Calculated properties

Task: estimate the RPBE//rev-vdW-DF2 result for the reaction Mo(acac)3(g) + SiH4(g) → Mo(s) + SiH3OC(CH3)(CHC(CH3)(O))(g) + 8/5 CH2CCHCCH(g) + 2 CO2(g) + 43/10 H2(g) (acac: acetylacetonate) (remark: this method missed its lab check, putting depositions too far uphill).
Answer: E_elec(products) − E_elec(reactants) 7.36 eV, Gibbs free energy of reaction at 200 °C and 1 bar partial pressure of each gas 1.42 eV, Gibbs free energy of reaction at 300 °C and 1 bar partial pressure of each gas 0.39 eV and Gibbs free energy of reaction at 400 °C and 1 bar partial pressure of each gas -0.64 eV

Q: What does ωB97M-V//ωB97X-D3(BJ) give for the gas-phase dissociative electron attachment e⁻ + SbMe2Ph → SbMe2 + Ph⁻ (remark: not checked against measurements)?
A: The 0 K thermochemical limit for the reaction is 1.84 eV.

Task: estimate the DD-PBE0 on HSE06 geometries result for the Cd_Ga–B_Ga center in gallium(III) nitride (GaN) (charge 0, spin 1/2, about C1 symmetry, nucleus: Ga with 4 N at 1.93 to 2.03 Å, 2.03 Å from the atom with the most spin) (remark: the isotropic part lacks core polarization).
Answer: isotropic hf interaction constant a of ⁶⁹Ga -83.7 MHz and Ga-69 dipolar hyperfine constant A_dip (A∥ = A_iso + 2A_dip) 1.23 MHz

Task: estimate the G0W0@ωB97X-D3(BJ)//ωB97X-D3(BJ) result for gaseous TiCpH (name: (cyclopentadienyl)hydridotitanium) (remark: not checked against measurements).
Answer: binding energy of occupied level 7, counted from the highest, with levels of like energy grouped 13.7 eV, binding energy of occupied level 8, counted from the highest, with levels of like energy grouped 14.2 eV, binding energy of occupied level 9, counted from the highest, with levels of like energy grouped 18.0 eV, binding energy of occupied level 10, counted from the highest, with levels of like energy grouped 18.4 eV, binding energy of occupied level 11, counted from the highest, with levels of like energy grouped 22.9 eV and binding energy of occupied level 12, counted from the highest, with levels of like energy grouped 27.3 eV

Q: What does PBE0-D3(BJ)/SMD//B3LYP-D4 give for the SiHF-Si bond along an edge of a ten-atom silicon cage with H caps, as on Si(100), under aqueous H2O2/HF oxidation (microsolvated by 3 additional waters, 1 M etchant with its components preassociated, oxidation via a stepwise route) (remark: this method missed its lab check; the change with temperature is unreliable)?
A: The log10 of the Eyring rate constant per bond (s⁻¹) at 80 °C and 1 M preassociated etchant is 2.7.

Task: estimate the DFT (r2SCAN) result for an O vacancy in the near-interface region of SiO2 on polar-face 4H-SiC (5.6 Å into the amorphous SiO2 from interface 2, the C face, (000-1), of 4H-SiC against SiO2, total charge 0, reaction: Si-Si + a free H atom → Si• + H-Si, or a bridge of H) (remark: one path at one site in one model; not checked against measurements).
Answer: relative energy of the initial state, neutral site plus free H atom as reference -0.06 eV, transition-state energy with respect to the separated neutral site and free H atom 0.05 eV and product-state energy relative to the neutral site and a H atom in vacuum -1.15 eV

Task: estimate the HSE06 on r2SCAN geometries result for a Ga atom (neighbours O at 1.85, 1.87, 1.89 and 2.06 Å; nearest metal Ga at 2.61 Å; 5.06 Å from the defect) at an O vacancy holding one H (charge 0; as H on metal; the missing O was bonded to 3 Ga; nearest metals Ga at 1.5 Å, Ga at 2.0 Å, Ga at 3.0 Å, Ga at 3.2 Å and Ga at 3.3 Å) in amorphous Ga2O3 (remark: a learned potential made the glass; this form is never the stable one in HSE06).
Answer: s-projected atomic spin population (PAW sphere) 0.056 electrons, spin-up minus spin-down p occupancy of the atom's PAW sphere 0.051 electrons and d-projected spin population within the atomic PAW sphere 0.016 electrons

Q: What does PBEsol on r2SCAN geometries give for hafnium interstitial in hydrogenated silicon nitride glass (SiN:H), 20 at.% hydrogen (averaged over cells with only the lowest-energy site of each counted) (remark: not checked against measurements; the glass is a bond-switching model)?
A: The (4+/2+) transition level above the valence band is 0.25 eV and the (2+/0) transition level above the valence band is 1.22 eV.

Q: What does DFT (r2SCAN) give for Cd_Ga at the Ga core of the 30° Shockley partial dislocation in gallium antimonide (GaSb) (F-43m) (Burgers vector 1/6⟨112⟩, line along ⟨110⟩, glide plane (111), core structure: glide set, with its core atoms paired along the line, one defect per 17.3 Å of line) (remark: this method missed its lab check in Si; includes the potential of a charged line, which depends on the cell)?
A: The binding energy to the dislocation (positive = attractive) at a Fermi level 0.09 eV above the VBM is 0.18 eV and the binding energy to the dislocation (positive = attractive) at a Fermi level 0.36 eV above the VBM is 0.18 eV.

Task: estimate the r2SCAN+rVV10 result for HfO2 with the monoclinic P21/c structure, La acceptors on 12.5% of the cation sublattice, O-site vacancies (3.12%) providing charge compensation (coherent with the (001) plane of the polar phase at +2% biaxial strain, in its own most stable orientation, one SQS supercell (Hf28La4O62)) (remark: not checked against measurements; the polar phase is strongly distorted).
Answer: ΔE relative to the polar Pca2_1 film -28.4 meV per formula unit

Task: estimate the PBE0-D3(BJ)//ωB97X-D3(BJ) result for gas-phase ligand exchange between SiH2I2 and Ga(CH3)3 to form SiHI2CH3 and GaH(CH3)2 (remark: not checked against measurements).
Answer: enthalpic barrier at 298 K from infinitely separated reactants along the singlet reaction path 66.7 kJ mol⁻¹

Q: What does harmonic transition-state theory on optB88-vdW//rev-vdW-DF2 give for the dissociation of adsorbed CH3CHCH2 into adsorbed CH3CHCH and H on the Si/Ti-terminated Ti5Si3(0001) surface (remark: the same calculation in rev-vdW-DF2 missed its lab check on barriers; the program warned about an electronic state)?
A: The log10(kf/s⁻¹) at 200 °C is 6.0, the log10(kf/s⁻¹) at 300 °C is 7.2, the log10(kf/s⁻¹) at 400 °C is 8.1, the 300 °C reverse rate constant per site at unit coverages, log10(k/s⁻¹) is -3.2 and the reactive sticking coefficient at 300 °C (log10) is 0.0.

Task: estimate the r2SCAN with a full core hole result for an O atom (of a hydroxyl; neighbours Ga at 1.88 Å (which has 4 O), In at 2.18 Å (6 O); H at 0.969 Å; 0.97 Å from the defect) at interstitial H (charge +1; as a hydroxyl; nearest metals Ga at 2.4 Å, In at 2.6 Å, Zn at 2.7 Å, Ga at 2.9 Å and Zn at 3.4 Å) in InGaZnO4 (amorphous, low density, 5.24 g/cm³) (remark: such values missed their lab check; a learned potential made the glass).
Answer: chemical shift of the O K absorption edge onset vs. the same atom with the defect absent 2.32 eV and O K-edge XAS centroid shift vs. the same atom in the defect-free structure 0.94 eV

Task: estimate the LDA on PBEsol geometries result for randomly placed Cl atoms on Cu sites in Cu (Fm-3m) (12.0 per 100 lattice sites) (remark: the lattice partly rebuilt itself on relaxing; a cell changed shape, which a film might not allow).
Answer: density of states at the Fermi level 0.26 states/(eV atom)

Task: estimate the rev-vdW-DF2 result for CH3O adsorbed on the Ir(100) surface (remark: this method missed its lab check).
Answer: reaction energy to form it from the gases CH4, H2O and H2 0.59 eV

Task: estimate the LDA on r2SCAN+rVV10 geometries result for a metal-ferroelectric-metal stack of (001)-oriented P4mm PbZr0.5Ti0.5O3 and Ni(001) electrodes at zero bias (17 cation layers, terminated in PbO, ordered (not random) alloy, fcc Ni strained to fit the film, single domain) (remark: not checked against measurements; an interface reacted).
Answer: out-of-plane electric field in the film (negative when opposite to the polarization) -0.6 MV/cm

Task: estimate the optB88-vdW//rev-vdW-DF2 result for the reaction Ru(C2H5)Cp(CO)2* + H* → RuCp(CO)2* + C2H6* on Ru(10-15) precovered with 11.8 H per nm² (slab area 1.69 × 10⁻¹⁴ cm² per cell) (remark: the same calculation in rev-vdW-DF2 missed its lab check on clean surfaces' barriers; it binds differently on the clean surface; the clean surface's cell may differ in width).
Answer: TS energy shift, covered minus clean surface, gas-referenced 0.85 eV

Q: What does DFT (r2SCAN) give for interstitial O in amorphous In-Ga-Zn oxide (In:Ga:Zn = 3:2:1) (at a site where it rests at charge 0 as a peroxide ion, with O bonded to In at 2.28 Å, In at 2.43 Å, In at 2.49 Å, and O bonded to In at 2.14 Å, In at 2.20 Å, In at 2.43 Å) (remark: a learned potential made the glass; not checked against measurements, and a related check on crystals missed; a single hole may be bound too weakly; one site in one model; a lower form of another sort isn't counted; the holes would rather be in the valence band)?
A: The effective two-electron correlation energy (U_eff) is -0.57 eV.

Q: What does PBEsol on HSE06 geometries give for the Nb_Zr–F_O center in monoclinic zirconium oxide (P21/c) (charge +1, spin 1/2, on the O site with 3 Zr at a mean 2.09 Å, about C1 symmetry, nucleus: Zr with 7 O at 2.05 to 2.29 Å, 3.37 Å from the atom with the most spin)?
A: The Voronoi atomic spin population ρ is 0.003 electrons.

Task: estimate the DFT (r2SCAN) result for N on O's site next to Si on La's site in hexagonal La2O3 (P-3m1) (charge -2, on the O site with 6 La at 2.73 Å).
Answer: Q_La (Bader, single atom at r = 4.1 Å from the defect centre) 2.05 e, Q_O (Bader, single atom at r = 4.2 Å from the defect centre) -1.36 e, O Bader charge averaged over 2 atoms located 4.3 Å from the center of the defect -1.37 e and Q_La (Bader, single atom at r = 5.8 Å from the defect centre) 2.07 e

Task: estimate the HISS result for the (V_O + N) complex near the interface of a HfO2/SiO2 stack on a Si(001) substrate (0.1 Å into amorphous SiO2 from interface 1, the upper Si(001) face against SiO2) (remark: one site in one model; the same calculation in HSE06 missed its lab check).
Answer: trap energy ET − EV for the +1/0 transition, referenced to the Si valence band 0.51 eV and trap energy ET − EV for the 0/-1 transition, referenced to the Si valence band 0.55 eV

Q: What does HSE06 ΔSCF on r2SCAN geometries give for a Ga atom (neighbours O at 1.90, 1.91, 1.92, 1.93 and 1.96 Å; nearest metal Ga at 2.89 Å) in amorphous indium-gallium oxide (1:5 In:Ga) (pristine structure from quench run 8) (remark: not checked against measurements; a learned potential made the glass)?
A: The Ga 2p chemical shift in binding energy, referenced to the average of all Ga sites in the defect-free film is -0.23 eV.

Q: What does transition-state theory with Eckart tunneling on ωB97M-V//ωB97X-D3(BJ) give for Mo(OH)2F4 + H2O → Mo(OH)3F3 + HF (gas-phase protonolysis) (remark: this method missed its lab check on rates)?
A: The log10 of the ratio of reaction rate to collision rate at 100 °C in the high-pressure limit is -11.8, the log10 of the ratio of reaction rate to collision rate at 200 °C in the high-pressure limit is -10.5, the log10 of the ratio of reaction rate to collision rate at 300 °C in the high-pressure limit is -9.6 and the log10 of the ratio of reaction rate to collision rate at 400 °C in the high-pressure limit is -8.9.

Task: estimate the r2SCAN+rVV10 result for HfO2:Eu (Pca2₁, 18.8% cation-site substitution, 4.69% of O sites vacant for charge balance) (relaxed lattice parameters and positions (zero stress), one Hf26Eu6O61 SQS, no configurational averaging) (remark: the polar phase is strongly distorted; a more distorted form of the stress-free polar phase is lower).
Answer: volume per cation 34.58 Å³ and ⟨δ_polar⟩ of the anions from fluorite sites 0.186 Å